With HSE, we obtain for a (110)-oriented tetragonal YAgCu surface (I4mm, tetragonal) (12.5 Å thin film) a calculated E$_g$ of 0.00 eV.

With PBEsol+SOC, we obtain for rock-salt lanthanum nitride (Fm-3m, cubic) a calculated E$_g$ of 0.00 eV.

Calculations on a (110)-oriented tetragonal MnFe$_4$Ni$_5$ surface (P4/m, tetragonal) (11.7 Å thin film) with r²SCAN yield a N(E) within ~0.2 eV of E$_F$ of 0.599 states/eV per atom, a spin polarization ratio near the Fermi energy of -52.19 % and a largest atomic spin magnetic moment of 3.668 Bohr magnetons.

Calculations on Te-site Cl ($\mathrm{Cl_{Te}}$) (site 2 of 3) in a sheet of Ta$_2$Te$_3$ (1 in every 18 substituted) with r²SCAN+SOC yield a work function φ of 4.70 eV.